DFT results

At the HSE06 level, F on O's site next to a vacancy of Hf in monoclinic HfO2 [P21/c] (in its lowest form at each charge) (remark: not checked against measurements) shows an Ω_rel for q = -3 with EF at the valence-band maximum of 7.5 Å3, a relaxation volume at charge -3, Fermi level at the bottom of the conduction band of 7.4 Å3, a sensitivity of the defect formation energy to biaxial tensile strain in the (001) plane, charge state -3, electron chemical potential at the VBM of -192 meV/% and a strain coefficient of the formation energy for uniaxial stress along [100], tension positive, charge state q = -3, EF = VBM of -158 meV/%.